DFT results

With r2SCAN+rVV10, we obtain for the band of the Mo-S stretch of SH bonded to Mo (mixed with the Mo-Cl stretch of Cl bonded to Mo; one mode per cell) at the reacting site after the step O-MoCl4* + H2S → O-MoCl3(SH)* + HCl (earlier: MoCl5 binds at O-H and loses Cl as HCl) on α-cristobalite SiO$_{2}$(101) slab bearing 4.9 single silanols (≡Si-OH) per square nanometer of surface (cell area 1.6 nm²) (remark: such values missed their lab check in r2SCAN+rVV10; the product may have lower forms) a harm. freq. of 430 cm⁻¹ and a ν̃_harm with H replaced by ²H of 431 cm⁻¹.